Computed values

With HISS, we obtain for Mg₄FePt₅Pd₄ (C2/m) (near pair) (remark: doubtful: it includes the strain energy of another functional's geometry) a pair binding energy (negative = bound) of 0.355 eV.